Simulation summary

Rh₂Be₇ (Cmcm) by r2SCAN meta-GGA -> formation enthalpy -0.46 eV per atom
SrAgAu₂Al (I4̄m2) by r2SCAN meta-GGA -> interband imaginary permittivity ε″ at 3 eV 3.6, interband imaginary permittivity ε″ at 5 eV 4.4
BiSc₃(BO₃)₄ (R32) by r2SCAN meta-GGA -> number of 2p electrons per boron atom in filled states 1.0, centre of gravity of the occupied B 2p states with respect to the top of the valence band -4.56 eV, number of 2p electrons per oxygen atom in filled states 5.0, centre of gravity of the occupied O 2p states with respect to the top of the valence band -2.88 eV
LiRaPo₂ (P4/nmm) by r2SCAN+rVV10 -> Ra 6d projected DOS at the Fermi level (states/eV per Ra atom) 0.053, Po 6p projected DOS at the Fermi level (states/eV per Po atom) 0.19
C₁₄H₁₂N₄O₅ (P1̄) by HSE06 hybrid DFT -> theoretical VBM–CBM gap 2.31 eV
NiTeO2 (P1) by r2SCAN+U -> minimum Te–O interatomic distance 1.91 Å, minimum Ni–O interatomic distance 1.97 Å
Li₄BiNiO₆ (C2) by r2SCAN+U -> Curie–Weiss temperature -2.3 K
VCoIrZn (F4̄3m) by r2SCAN meta-GGA -> total magnetic moment per atom 0.00 Bohr magnetons per atom
CoNi2B (Cmcm) by r2SCAN meta-GGA -> site-projected magnetic moment of Co 1.66 μ_B, site-projected magnetic moment of Ni 0.26 μ_B, site-projected magnetic moment of B -0.03 μ_B
ScMnPt2 (Pmmm) by r2SCAN meta-GGA -> formation enthalpy -1.02 eV per atom
Fr₄NpO₅ (I4) by r2SCAN+U -> formation enthalpy -2.17 eV per atom
BaHfP₂ (R3̄m) by r2SCAN meta-GGA -> K0 77 GPa